When a Si dangling bond (backed by one Ge, one O and one Si) with B in place of the Si near the interface of HfO2/SiO2 on Si0.75Ge0.25(001) strained to Si (0.6 Å into Si0.75Ge0.25 from interface 1 (top (001) face of Si0.75Ge0.25, in contact with SiO2)) is calculated with HISS (remark: one site in one model; shallow levels aren't counted), the stable charge across the gap of Si0.75Ge0.25 is 0.00 e. When an N dangling bond (backed by two Si) with O in place of the N near the interface of nitrided SiO2 on Si0.75Ge0.25(110) strained to Si (0.2 Å into the Si0.75Ge0.25 from interface 2) is calculated with HSE06 (remark: one site in one model; shallow levels aren't counted), the stable charge across the gap of Si0.75Ge0.25 is 0.00 e.